Computed values

compound  space group  system  method  result  experiment
hcp Pd  -  (10-10) in-plane biaxial strain of +1%  EAM (force field)  lowest zone-center optical phonon frequency (negative if imaginary) 74.63 cm⁻¹  -
InScN2  P3m1  -  PET-MAD-S 1.6 (machine-learned potential)  lowest zone-center optical phonon frequency (negative if imaginary) 128.6 cm⁻¹  -
high-temperature cubic Ni3Sn  -  -  PBE  lowest zone-center optical phonon frequency (negative if imaginary) 148.1 cm⁻¹  -
Sr2ZrSnO6  I4/m  +1.6% uniaxial deformation along [001]  PBEsol  lowest zone-center optical phonon frequency (negative if imaginary) -62.87 cm⁻¹; ε_∞ (isotropic average) 4.386; n_∞ (orientational average) 2.094; birefringence Δn (n_e − n_o) 0.033  -
WMoO6  P4/nmm  -  PET-MAD-S 1.6 (machine-learned potential)  lowest zone-center optical phonon frequency (negative if imaginary) -174.2 cm⁻¹  -
Zr3SnO8  Immm  -  PBEsol  lowest zone-center optical phonon frequency (negative if imaginary) 57.51 cm⁻¹; ε_∞ (isotropic average) 4.973; n_∞ (orientational average) 2.230  -
Co4GeSi3  R3  at 4 GPa  GFN1-xTB (tight binding)  lowest zone-center optical phonon frequency (negative if imaginary) 148.7 cm⁻¹  -
MoSeTe  -  sheet, -2.4% biaxial strain in its plane  MACE-MPA-0 (machine-learned potential)  lowest zone-center optical phonon frequency (negative if imaginary) 131.9 cm⁻¹  -
anatase-type ZrO2  I41/amd  (001) in-plane biaxial strain of +2%  PBEsol  lowest zone-center optical phonon frequency (negative if imaginary) 137.4 cm⁻¹; ε_∞ (isotropic average) 4.500; n_∞ (orientational average) 2.121; birefringence Δn (n_e − n_o) -0.040  unstrained ZrO2 (baddeleyite, P21/c): size of the birefringence = 0.07 (greatest minus least index); unstrained ZrO2 (phase not stated): electronic permittivity = 4.8 (refractive index squared), refractive index = 2.1 (at 633 nm)
antiperovskite Ca3SnO  Pm-3m  +4.5% shear strain between [001] and [110]  SevenNet-l3i5 (machine-learned potential)  lowest zone-center optical phonon frequency (negative if imaginary) 95.17 cm⁻¹  -
MoTe4Br  -  free-standing 2D crystal, +1% in-plane uniaxial strain perpendicular to the shortest lattice vector  SevenNet-0 (machine-learned potential)  lowest zone-center optical phonon frequency (negative if imaginary) 23.68 cm⁻¹  -
wurtzite MgTe  P63mc  +3% uniaxial deformation along [1-100]  PBEsol  lowest zone-center optical phonon frequency (negative if imaginary) 36.22 cm⁻¹; ε_∞ (isotropic average) 5.588; n_∞ (orientational average) 2.364  -
H2CdSnO4  Pm  -  MACE-MPA-0 (machine-learned potential)  lowest zone-center optical phonon frequency (negative if imaginary) 99.49 cm⁻¹  -
B5N2Sb2As  C2  -  PET-MAD-S 1.6 (machine-learned potential)  lowest zone-center optical phonon frequency (negative if imaginary) 91.25 cm⁻¹  -
La2NP  R-3m  (0001) in-plane biaxial strain of -1%  PBE  lowest zone-center optical phonon frequency (negative if imaginary) -101.8 cm⁻¹  -
CdZn2SeTe2  Cm  -  Stillinger-Weber (force field)  lowest zone-center optical phonon frequency (negative if imaginary) 70.26 cm⁻¹  -
Ti2TaMoSi4  Pmm2  -  PET-OMAD-S (machine-learned potential)  lowest zone-center optical phonon frequency (negative if imaginary) 119.3 cm⁻¹  -
alpha-PtO2  P-3m1  +1.2% biaxial strain in the (0001) plane  PBE+D3(BJ)  lowest zone-center optical phonon frequency (negative if imaginary) 489.2 cm⁻¹; ε_∞ (isotropic average) 9.016  -
ScCuOS  Pmm2  -  r2SCAN  lowest zone-center optical phonon frequency (negative if imaginary) 112.0 cm⁻¹  -
demicheleite-(I) (BiSI)  -  +3% uniaxial deformation along [010]  PBE+D3(BJ)  lowest zone-center optical phonon frequency (negative if imaginary) 26.63 cm⁻¹; ε_∞ (isotropic average) 10.59; n_∞ (orientational average) 3.254  -
ordered AlAs0.5Sb0.5  P3m1  +1.5% uniaxial deformation along [1-100]  PBE  lowest zone-center optical phonon frequency (negative if imaginary) 53.92 cm⁻¹  -
ordered Ta0.5Nb0.5P  P-6m2  P = 8 GPa  r2SCAN  lowest zone-center optical phonon frequency (negative if imaginary) 195.8 cm⁻¹  -
2H-WSe2  -  (0001) in-plane biaxial strain of -2.25%  PBE+D3(BJ)  lowest zone-center optical phonon frequency (negative if imaginary) 28.19 cm⁻¹  -
Pb2SnZrS2O4  I4/m  -  MACE-MPA-0 (machine-learned potential)  lowest zone-center optical phonon frequency (negative if imaginary) -126.3 cm⁻¹  -
CuGaAl  R-3m  -  PET-OMat-S (machine-learned potential)  lowest zone-center optical phonon frequency (negative if imaginary) 60.88 cm⁻¹  -
HfSSe  -  sheet, -1% biaxial strain in its plane  LDA  lowest zone-center optical phonon frequency (negative if imaginary) 106.6 cm⁻¹  -
hcp Ag  -  -  PBEsol  lowest zone-center optical phonon frequency (negative if imaginary) 72.53 cm⁻¹  -
Hg2MgTe3  P3m1  -  PBEsol  lowest zone-center optical phonon frequency (negative if imaginary) 19.09 cm⁻¹  -
K3Cl2Br  I4/mmm  -  PBE  lowest zone-center optical phonon frequency (negative if imaginary) 41.77 cm⁻¹  -
SiCO4  Cmmm  -  rev-vdW-DF2  lowest zone-center optical phonon frequency (negative if imaginary) -680.9 cm⁻¹  -
CaGa2P2  P63/mmc  P = 2 GPa  LDA  lowest zone-center optical phonon frequency (negative if imaginary) 54.86 cm⁻¹  -
W2TaGeSi5  Cm  -  MACE-MPA-0 (machine-learned potential)  lowest zone-center optical phonon frequency (negative if imaginary) 112.4 cm⁻¹  -